{"compound": "YCo3", "space_group": "R-3m", "system": "(10-11) surface, ending in Co over Y", "method": "r²SCAN", "work function φ [eV]": 3.21}